Calculated properties

crystal	functional	remark	200 °C forward rate constant, log10(k/s⁻¹)	300 °C forward rate constant, log10(k/s⁻¹)	400 °C forward rate constant, log10(k/s⁻¹)	base-10 logarithm of the per-site reverse rate constant in s⁻¹ at 300 °C and unit coverages	reactive sticking coefficient at 300 °C (log10)
CH3NH2* → CH3* + NH2* on the Si-terminated TiSi(210) surface (b < c < a)	harmonic transition-state theory on rev-vdW-DF2	this method missed its lab check on barriers	-8.2	-4.6	-2.1	-4.6	-9.7